Calculated properties

Crystal	Symmetry	Case	Functional	Result
Zn₇Pt	Fm-3m, #225	neutral Cᵢ, simulation box of 32 atoms	r²SCAN	density of states N(E) averaged over approximately E_F ± 0.4 eV 0.269 states/eV per atom
TaZr₃S₈	R-3m, #166	-	DFT-LDA	density of states N(E) averaged over approximately E_F ± 0.4 eV 0.329 states/eV per atom
CuPdV₃	I4mm, #107	neutral Vac_Pd, simulation box of 25 atoms	r²SCAN	density of states N(E) averaged over approximately E_F ± 0.4 eV 0.878 states/eV per atom
Al₂WTa₅C₄	P-3m1, #164	neutral V_W, simulation box of 48 atoms	BEEF-vdW	density of states N(E) averaged over approximately E_F ± 0.4 eV 0.266 states/eV per atom
Al₆Ni₄CoRh	Pmm2, #25	neutral V_Ni (site 4 of 4), simulation box of 24 atoms	GGA-PBEsol	density of states N(E) averaged over approximately E_F ± 0.4 eV 0.463 states/eV per atom; DOS spin polarization near E_F 0.42 %; largest on-site spin moment 0.328 μ_B
Al₃Fe₂Si	Fd-3m, #227	-	OFR2	density of states N(E) averaged over approximately E_F ± 0.4 eV 0.568 states/eV per atom
Al₃MoNb₁₂	Pmmm, #47	-	GGA-PBEsol	density of states N(E) averaged over approximately E_F ± 0.4 eV 0.992 states/eV per atom
Al₉MoNb₂	C2/m, #12	-	PBEsol+SOC	density of states N(E) averaged over approximately E_F ± 0.4 eV 0.266 states/eV per atom; largest on-site spin moment 0.358 μ_B; magnitude of the largest atomic orbital magnetic moment 0.000 μ_B
NiMo₂Ti₃	P4/mmm, #123	Zr_Ti (14-fold site), 8.33% Zr doping	HSE	density of states N(E) averaged over approximately E_F ± 0.4 eV 0.832 states/eV per atom
CaZnPtGe2	I-4m2	Cd substituting for Ca, 1 in 5	OFR2	density of states N(E) averaged over approximately E_F ± 0.4 eV 0.330 states/eV per atom
Cu₂AuPd₅	I4/mmm, #139	Ag_Cu, 1 of 8 replaced	r²SCAN	density of states N(E) averaged over approximately E_F ± 0.4 eV 0.817 states/eV per atom
InAg₂Zr	Fm-3m, #225	neutral V_Zr, simulation box of 32 atoms	r²SCAN-L	density of states N(E) averaged over approximately E_F ± 0.4 eV 0.363 states/eV per atom
Sn₃ZrS₆Te₂	Cm, #8	-	DFT-LDA	density of states N(E) averaged over approximately E_F ± 0.4 eV 0.217 states/eV per atom
VBa₂S₄	P2₁/m, #11	Nb_V, 1 of 4 replaced	HSE12	density of states N(E) averaged over approximately E_F ± 0.4 eV 0.000 states/eV per atom; net spin magnetization integrated over the cell 4 μ_B; largest on-site spin moment 1.735 μ_B
B2 InRh	-	Nb_Rh, 1 of 16 replaced	WC	density of states N(E) averaged over approximately E_F ± 0.4 eV 0.521 states/eV per atom
Bi₂CuZr₆	P31m, #157	As_Bi, 1 of 6 replaced	HSE12	density of states N(E) averaged over approximately E_F ± 0.4 eV 0.520 states/eV per atom